Calculated properties

At the PBE level, tetragonal Rb2LiBiCl6 in P4/mmm shows an E_f of -1.5 eV per atom.

According to PBE+D3(BJ), monoclinic TaPtS4 in P2/m has a mass density of 7.310 g/cm3, an average nearest-neighbor distance of 2.428 Å, a unit-cell edge length a of 5.480 Å, a lattice constant b of 3.498 Å, a c-axis lattice parameter of 5.976 Å and an angle between the a and c axes of the conventional cell of 90.47 deg.

According to PBE+rVV10L, hexagonal MoN in P63/mmc (-2% biaxial strain in the (0001) plane) has a mean density of states in a window of roughly ±0.2 eV centred on E_F of 0.377 states/eV per atom.

At the GW (G0W0@PBE) level, rhombohedral ordered Mg0.5Zn0.5GeO3 in R3 shows a theoretical direct gap E_g,dir of 5.194 eV.